When the aluminum-tantalum pair (Al_Hf–Ta_Hf) in monoclinic hafnium oxide (charge -1, spin 1/2, about C1 symmetry, nucleus: Hf with 7 O at 2.05 to 2.29 Å, 3.24 Å from the atom with the most spin) is calculated with PBEsol on HSE06 geometries, the net spin within the atom's Voronoi cell is 0.061 electrons.